Compound  Symmetry  Theory  Result
C14H30CuN8O2S2  P-1  r2SCAN+rVV10 shifted to the HSE06 gap  zero-frequency electronic refractive index 1.68; optical dielectric constant 2.83; refractive index n (λ = 589 nm) 1.70; zero-frequency electronic birefringence Δn(0) 0.183; double refraction for 589 nm light 0.198; Abbe's number 42
AgBiCr2O8  P-3m1  r2SCAN shifted to the HSE06 gap  zero-frequency electronic refractive index 2.23; optical dielectric constant 4.96; refractive index n (λ = 589 nm) 2.36; zero-frequency electronic birefringence Δn(0) 0.044; double refraction for 589 nm light 0.100; Abbe's number 11
Cl6NpPbRb  P-31c  r2SCAN+rVV10 shifted to the HSE06 gap  zero-frequency electronic refractive index 1.70; optical dielectric constant 2.88; refractive index n (λ = 589 nm) 1.72; zero-frequency electronic birefringence Δn(0) 0.020; double refraction for 589 nm light 0.019; Abbe's number 38
Bi24O41V2  P222  r2SCAN shifted to the HSE06 gap  zero-frequency electronic refractive index 2.33; optical dielectric constant 5.44; refractive index n (λ = 589 nm) 2.44; zero-frequency electronic birefringence Δn(0) 0.036; double refraction for 589 nm light 0.048; Abbe's number 17
C2H8Cl3CuN  C2/c  r2SCAN+rVV10 shifted to the HSE06 gap  zero-frequency electronic refractive index 1.71; optical dielectric constant 2.93; refractive index n (λ = 589 nm) 1.76; zero-frequency electronic birefringence Δn(0) 0.157; double refraction for 589 nm light 0.195; Abbe's number 16
Na3PrAc2Te6  C2/m  r2SCAN+rVV10 shifted to the HSE06 gap  zero-frequency electronic refractive index 2.53; optical dielectric constant 6.41; refractive index n (λ = 589 nm) 2.83; zero-frequency electronic birefringence Δn(0) 0.116; double refraction for 589 nm light 0.182; threshold energy for direct absorption of 1 per micrometer 2.74 eV
AgBr6Li2Sc  R3  r2SCAN+rVV10 shifted to the HSE06 gap  zero-frequency electronic refractive index 1.98; optical dielectric constant 3.91; refractive index n (λ = 589 nm) 2.04; zero-frequency electronic birefringence Δn(0) 0.008; double refraction for 589 nm light 0.013; Abbe's number 20
O4RbSbTl2  Cm  r2SCAN shifted to the HSE06 gap  zero-frequency electronic refractive index 2.00; optical dielectric constant 3.99; refractive index n (λ = 589 nm) 2.09; zero-frequency electronic birefringence Δn(0) 0.060; double refraction for 589 nm light 0.080; Abbe's number 13
CaSn(PO4)2  P-3  r2SCAN shifted to the HSE06 gap  zero-frequency electronic refractive index 1.69; optical dielectric constant 2.86; refractive index n (λ = 589 nm) 1.71; zero-frequency electronic birefringence Δn(0) 0.047; double refraction for 589 nm light 0.051; Abbe's number 62
C5H6NO7V3  P21  r2SCAN+rVV10 shifted to the HSE06 gap  zero-frequency electronic refractive index 1.90; optical dielectric constant 3.59; refractive index n (λ = 589 nm) 1.97; zero-frequency electronic birefringence Δn(0) 0.127; double refraction for 589 nm light 0.096; Abbe's number 13
F2FeNbNiO4  Pm  r2SCAN+U shifted to the HSE06 gap  zero-frequency electronic refractive index 2.10; optical dielectric constant 4.42; refractive index n (λ = 589 nm) 2.19; zero-frequency electronic birefringence Δn(0) 0.198; double refraction for 589 nm light 0.219; Abbe's number 17
ordered Cs2Mg0.5Cd0.5Pb  C2/m  r2SCAN shifted to the HSE06 gap + spin-orbit coupling  zero-frequency electronic refractive index 3.41; optical dielectric constant 11.6; refractive index n (λ = 589 nm) 2.79; zero-frequency electronic birefringence Δn(0) 0.798; double refraction for 589 nm light 0.680; threshold energy for direct absorption of 1 per micrometer 0.73 eV
In2NiO6Ti  R3  r2SCAN+U shifted to the HSE06 gap  zero-frequency electronic refractive index 2.14; optical dielectric constant 4.58; refractive index n (λ = 589 nm) 2.21; zero-frequency electronic birefringence Δn(0) 0.063; double refraction for 589 nm light 0.070; Abbe's number 23
C18H14O2  P-1  r2SCAN+rVV10 shifted to the HSE06 gap  zero-frequency electronic refractive index 1.92; optical dielectric constant 3.69; refractive index n (λ = 589 nm) 2.03; zero-frequency electronic birefringence Δn(0) 0.499; double refraction for 589 nm light 0.625; Abbe's number 9.4
Ce3Cs4LaS8  R-3m  r2SCAN+rVV10 shifted to the HSE06 gap  zero-frequency electronic refractive index 2.00; optical dielectric constant 4.02; refractive index n (λ = 589 nm) 2.06; zero-frequency electronic birefringence Δn(0) 0.068; double refraction for 589 nm light 0.080; Abbe's number 23
RbTl3Np2Se6  C2/m  r2SCAN+rVV10 shifted to the HSE06 gap  zero-frequency electronic refractive index 2.81; optical dielectric constant 7.90; refractive index n (λ = 589 nm) 2.90; zero-frequency electronic birefringence Δn(0) 0.377; double refraction for 589 nm light 0.272; threshold energy for direct absorption of 1 per micrometer 1.28 eV
Rb2NiWS4  Fddd  r2SCAN+rVV10 shifted to the HSE06 gap  zero-frequency electronic refractive index 2.41; optical dielectric constant 5.81; refractive index n (λ = 589 nm) 3.01; zero-frequency electronic birefringence Δn(0) 0.525; double refraction for 589 nm light 0.660; threshold energy for direct absorption of 1 per micrometer 2.09 eV
Cl6Ga2U  P21/c  r2SCAN+U shifted to the HSE06 gap  zero-frequency electronic refractive index 1.85; optical dielectric constant 3.44; refractive index n (λ = 589 nm) 1.90; zero-frequency electronic birefringence Δn(0) 0.035; double refraction for 589 nm light 0.039; Abbe's number 24
KMnFeCl6  P312  r2SCAN+U+rVV10 shifted to the HSE06 gap  zero-frequency electronic refractive index 1.82; optical dielectric constant 3.30; refractive index n (λ = 589 nm) 1.95; zero-frequency electronic birefringence Δn(0) 0.055; double refraction for 589 nm light 0.137; threshold energy for direct absorption of 1 per micrometer 2.34 eV
Li2HfS3  C2/m  r2SCAN shifted to the HSE06 gap  zero-frequency electronic refractive index 2.50; optical dielectric constant 6.24; refractive index n (λ = 589 nm) 2.67; zero-frequency electronic birefringence Δn(0) 0.123; double refraction for 589 nm light 0.174; threshold energy for direct absorption of 1 per micrometer 3.31 eV
LaPb2Se4Tl  P2/m  r2SCAN shifted to the HSE06 gap + spin-orbit coupling  zero-frequency electronic refractive index 3.52; optical dielectric constant 12.4; refractive index n (λ = 589 nm) 4.24; zero-frequency electronic birefringence Δn(0) 0.081; double refraction for 589 nm light 0.190; threshold energy for direct absorption of 1 per micrometer 0.97 eV
C6H16Cu2N2O12  P-1  r2SCAN+rVV10 shifted to the HSE06 gap  zero-frequency electronic refractive index 1.62; optical dielectric constant 2.64; refractive index n (λ = 589 nm) 1.65; zero-frequency electronic birefringence Δn(0) 0.296; double refraction for 589 nm light 0.332; Abbe's number 33
HfLi6N6Zr2  P-31m  r2SCAN shifted to the HSE06 gap  zero-frequency electronic refractive index 2.52; optical dielectric constant 6.34; refractive index n (λ = 589 nm) 2.67; zero-frequency electronic birefringence Δn(0) 0.271; double refraction for 589 nm light 0.336; Abbe's number 13
Rb2NpSe3  C2/m  r2SCAN+rVV10 shifted to the HSE06 gap  zero-frequency electronic refractive index 2.22; optical dielectric constant 4.93; refractive index n (λ = 589 nm) 2.43; zero-frequency electronic birefringence Δn(0) 0.146; double refraction for 589 nm light 0.281; threshold energy for direct absorption of 1 per micrometer 2.36 eV